Compound	System	Functional	Remark	Formation energy at +2% (001) biaxial strain relative to the unstrained crystal, charge state -1, Fermi level at the valence band maximum [meV]
α-quartz O₂Si	Hf–Hf complex (Hf_Si–Hf_Si), charge-state-specific ground-state geometry	HSE06	the supercell may bias an open shell's anisotropy; it may have changed its form; not checked against measurements	-418